Calculated properties

In$_2$O$_3$ in the amorphous state, O atom (bonded to 3 In; 3.24 Å from the defect) at an O vacancy (charge 0; the missing O was bonded to 4 In; nearest metals In at 1.8 Å, In at 2.2 Å, In at 2.9 Å, In at 3.0 Å and In at 3.1 Å) by LAK on r2SCAN geometries (remark: such values missed their lab check; a learned potential made the glass; it may ionize in a larger cell; includes a lasting rearrangement of the glass) → C_Q(¹⁷O) 4.75 MHz
2H-MoS$_2$, potassium replacing molybdenum by DD-RSH-CAM → shortest K–S bond length, q = -3 2.66 Å, K off-site displacement, q = -3 0.01 Å
P42/nmc-phase Hf$_{0.5}$Zr$_{0.5}$O$_2$ whose cation sites are 6.25% Y and whose O sites are 1.56% vacant, the vacancies compensating the dopant, epitaxially strained to the (001) plane of the polar phase at -1% biaxial strain, in its own lowest-energy orientation, single Hf$_{15}$Zr$_{15}$Y$_2$O$_{63}$ SQS by DFT-PBEsol (remark: not checked against measurements) → mean optical dielectric constant 5.30
Zn/Hf co-substituted wurtzite AlN with cation-site fractions of 4.17% Zn and 4.17% Hf, fully relaxed, single Al$_{44}$Zn$_2$Hf$_2$N$_{48}$ SQS by r2SCAN+rVV10 (remark: this method missed its lab check) → high-frequency relative permittivity ε$_∞$ perpendicular to c 4.39, high-frequency dielectric constant parallel to the c axis 4.61
amorphous In-Ga-Zn oxide (In:Ga:Zn = 1:4:1), Ga atom (bonded to 5 O; to 4 O without the defect; 3.48 Å from the defect) at interstitial H (charge -1; as H on metal; nearest metals Ga at 1.6 Å, Ga at 2.2 Å, Ga at 3.2 Å, Ga at 3.3 Å and In at 3.4 Å) by DFT-r2SCAN (remark: not checked against measurements; a learned potential made the glass; usually not the lowest form at this charge; includes a lasting rearrangement of the glass; without the cell's charged background, about 0.2 eV higher per unit of positive charge; with the core hole its sign may differ) → Ga 1s XPS binding energy shift (initial-state approximation) referenced to the mean of all Ga sites in the defect-free film 0.12 eV, initial-state Ga 1s core-level shift (CLS) from the same atom's binding energy in the pristine structure 0.00 eV
a free-standing (011) film of 8 cation layers cut from polar orthorhombic (Pca21) HfO2, polar axis c, in-plane lattice relaxed, with areas as cut, with 1 × (OH⁻ added on the positive face and H⁺ added on the negative face) per 37 Å² cell by r2SCAN on r2SCAN+rVV10 geometries (remark: not checked against measurements) → surface energy (mean of both faces, relative to the crystal and free H2O at 0 K) 1.21 J/m^2, energy measured from the monoclinic (P21/c) bulk and a reservoir of free H$_2$O at 0 K 411.7 meV per cation, polymorph energy of the bulk from which the slab was cut, measured from the monoclinic (P21/c) bulk 61.7 meV per cation
gas-phase abstraction Ir(acac)(cod) + H → Ir(CH3C(O)CHC(CH2)O)(cod) + H2, acac: acetylacetonate, cod: 1,5-cyclooctadiene by PW6B95-D3(BJ)//ωB97X-D3(BJ) (remark: the same calculation in ωB97M-V missed its lab check on transition metals' reaction enthalpies) → enthalpy change of the reaction at 298 K -45.1 kJ mol⁻¹
amorphous SiCN:H with a hydrogen content of 39 at.% (simulation cell Si$_{36}$N$_{22}$C$_{28}$H$_{54}$), reaction Si-C + H2O → Si-OH + H-C of one molecule with one Si-C bond, a single typical 1.89 Å bond between the attacked Si (bound to 3 N, 1 C) and the leaving C (bound to 2 H, 2 Si, angles to the bond 107°, 110°, 115°) by r2SCAN on r2SCAN+rVV10 geometries (remark: barely checked against measurements; the glass is a bond-switching model; probably about 0.2 eV too low, to judge by coupled cluster on molecules) → E$_{TS}$ (vs. free gas + empty glass) 2.58 eV, energy barrier relative to the most stable pre-reaction complex at the bond 2.86 eV
SiCl$_3$CH$_3$ on W(110) by r2SCAN+rVV10//rev-vdW-DF2 (remark: the same calculation in rev-vdW-DF2 missed its lab check) → adsorption energy E$_{ads}$ (negative = bound) -0.78 eV, formation energy w.r.t. CH$_4$(g) + SiH$_4$(g) + HCl(g) + H$_2$(g) -3.27 eV
2H-MoSe$_2$, zirconium replacing molybdenum by r2SCAN+rVV10 with HSE06 band edges (remark: such peaks were too low in GaN) → emission maximum assuming radiative hole capture by a center of charge -2 0.70 eV
gas-phase dissociative ionization e⁻ + NiCpH → NiCp⁺ + H + 2 e⁻ by B2GP-PLYP-D3(BJ)//ωB97X-D3(BJ) (remark: not checked against measurements) → thermodynamic threshold energy at 0 K 9.58 eV
Y$_4$Co$_3$Ga$_{16}$ in P4/mmm, DFT-r2SCAN optimised crystal structure by HSE06 + Boltzmann transport with a constant relaxation time (remark: the same calculation in r2SCAN missed its lab check on Hall coefficients for a constant mean free path; so anisotropic that a polycrystal's value can lie far from the mean) → weak-field ordinary Hall coefficient at 295 K with the magnetic field along the a axis -14.3 ×10⁻¹⁰ m³/C, low-field ordinary R$_H$ (295 K, H ∥ c) 1.19 ×10⁻¹⁰ m³/C, ordinary Hall effect (OHE) coefficient averaged over orientations at 295 K (weak field, negative for electrons) -9.13 ×10⁻¹⁰ m³/C
InGaZnO4 in P2/m, Mn on Ga's site, Ga and Zn ordered in rows, charge 0, spin 2, about Cs symmetry, nucleus: Zn with 4 O at 1.97 to 2.03 Å, 3.13 Å from the atom with the most spin, mean of 2 alike by DD-PBE0 on HSE06 geometries (remark: the isotropic part lacks core polarization) → ⁶⁷Zn Fermi contact parameter a 1.91 MHz, axial component (A∥ − A$_{iso}$)/2 of the ⁶⁷Zn hyperfine tensor 0.18 MHz
freestanding ZrO$_2$ membrane with (100) faces and 8 cation layers, derived from the tetragonal P42/nmc polymorph, 2 adsorbed H$_2$O per face per 37 Å² surface unit cell, indices based on a 3.6 × 3.6 × 5.2 Å unit cell by r2SCAN+rVV10 (remark: this method missed its lab check; rough, as the bare film leaves this phase) → ΔE$_{ads}$ per H$_2$O vs. the bare slab (exothermic if negative) -1.481 eV
gas-phase reaction Si(OH)(OtBu)3 → Si(OH)2(OtBu)2 + Me2C=CH2 by ωB97M(2)//PBE0-D3(BJ) (remark: not checked against measurements) → one-step enthalpic barrier at 298 K 233.6 kJ mol⁻¹
CoSi$_2$ in Fm-3m, germanium replacing silicon by DFT-r2SCAN → QTAIM atomic charge q(Ge) 0.21 e, local magnetic moment on Ge 0.0 μ_B, relaxation volume 2.8 Å^3, nearest Ge–Co separation 2.34 Å, nearest Ge–Si separation 2.68 Å
Rh(111) with adsorbed CH$_3$F and no other surface species or termination layer, coverage 1.01 × 10¹⁴ cm⁻², molecular state by r2SCAN+rVV10 → shortest interfacial F-Rh bond, adsorbate F to substrate Rh 2.46 Å, largest Δr(C–F) upon adsorption 0.023 Å, largest Δr(C–H) upon adsorption -0.002 Å
CH$_3$C(ads) → CH$_2$C(ads) + H(ads) on the Co(0001) surface by optB88-vdW//rev-vdW-DF2 (remark: the same calculation in rev-vdW-DF2 missed its lab check) → activation energy from the adsorbed reactant 0.76 eV
vacant O site near the boundary between non-crystalline HfO$_2$ and non-crystalline InGaZn$_4$O$_7$, 1.8 Å into the amorphous HfO2 from interface 2, total charge +1, reaction: H in the O vacancy → the vacancy + H on a nearby anion by HISS (remark: one path at one site in one model; the products have a lower arrangement; not checked against measurements) → energy difference between final and initial states, E$_f$ − E$_i$ -0.35 eV
F-43m InAs host with tellurium incorporated at 3.12% of the arsenic lattice positions (5.6×10²⁰ cm⁻³), periodic impurity array (q = 0), undoped r2SCAN+rVV10 latt. params., w/o SOC by DFT-r2SCAN (remark: the same calculation in HSE06 missed its lab check; the sampled k-points may miss some valleys) → E$_F$ − E$_{VBM}$ 1.455 eV, blue shift of the absorption edge 1.439 eV, optical m* for n-type carriers 0.238 m_e, bare plasma frequency ω$_p$ 1.79 eV
a 3-atom Sb cluster on Si(111), with one CH3 on each top Si atom, lowest flat-lying form by r2SCAN+rVV10 (remark: may include a change of the surface itself) → shortest Sb-Sb bond length in the cluster 2.70 Å, distance to the nearest surface H atom 3.21 Å, Q$_{Bader}$ of the cluster 0.03 e, net spin magnetisation of the cluster by Hirshfeld partitioning 0.9 μ_B, cluster/support interaction energy with the isolated cluster kept at its adsorbed geometry (positive for attraction) 0.39 eV
the gas-phase ion-pair formation e⁻ + PhNO2 → C6H4NO2⁺ (SMILES O=[N+]([O-])c1[c]cccc1) (rearranged) + H⁻ + e⁻, parent molecule: nitrobenzene by PBE0-D3(BJ)//ωB97X-D3(BJ) (remark: not checked against measurements) → thermodynamic threshold energy at 0 K 11.73 eV
TiSi2 in Fddd, free-standing 0.5 nm thick (111) film, with a the shortest axis and c the longest, 8 atomic layers, both faces Si-terminated and cut 0.28 Å above the next Si layer by PBEsol on rescaled r2SCAN geometries (remark: this method missed its lab check on elements' work functions; partly reconstructed from the ideal cut) → WF 4.74 eV
bare NiSi(010), in the setting Pnma, whose b is the shortest axis, I atom (bonded to Si, and to Si of the surface) of intact adsorbed SiH2I2, coverage 0.89 per nm² by RPBE ΔSCF on r2SCAN+rVV10 geometries (remark: not checked against measurements; the thin slab distorts; the surface is metastable, as it has a lower form; partly dissociated, with a bond stretched by over 18%; at best metastable, as a reacted form is lower) → ΔE$_B$(I 3d5/2) relative to Si-bonded I in SiH$_2$I$_2$ gas with the surface's pre-adsorption work function added -2.15 eV